First-principles data

## the reaction Ru(chd)(CO)3* → Ru(cyclo[CH2CHCHCHCHCH])(CO)3* + H* on Ru(10-15), chd: 1,3-cyclohexadiene
harmonic transition-state theory on r²SCAN+rVV10//rev-vdW-DF2 results
remark: the same calculation in rev-vdW-DF2 missed its lab check on barriers; an adsorbate's ring lies on the surface, and has nearly left its metal; the barrier may be far too high, as the path may not begin at the reactant's lowest pose; it probably has a faster way to split
300 °C reverse rate constant per site at unit coverages, log10(k/s⁻¹): -6.1

## BHF2(ads) → BF2(ads) + H(ads) on the Ir(100) surface
harmonic transition-state theory on optB88-vdW//rev-vdW-DF2 results
remark: the same calculation in rev-vdW-DF2 missed its lab check on barriers; no saddle, as the path falls straight to the products; a reactant or product has no intact minimum
300 °C reverse rate constant per site at unit coverages, log10(k/s⁻¹): 1.5

## the reaction HCOOH* → CHOH* + O* on Rh(111) precovered with 3.0 PF3 per nm², 1.01 nm² cell
harmonic transition-state theory on RPBE//rev-vdW-DF2 results
remark: an adsorbed state may be short-lived; the barrier may be too high, as the path starts above the reactants' lowest state
300 °C reverse rate constant per site at unit coverages, log10(k/s⁻¹): 6.0

## SiH2I2* → SiHI2* + H* on I-precovered Ni/Si-terminated NiSi(111) (5.2 I/nm²), 1.16 nm² cell
harmonic transition-state theory on rev-vdW-DF2 results
remark: this method missed its lab check on clean surfaces' barriers; the layer rearranges into a higher form than its reference, and a lower one may exist; an adsorbed state may be short-lived
300 °C reverse rate constant per site at unit coverages, log10(k/s⁻¹): 7.2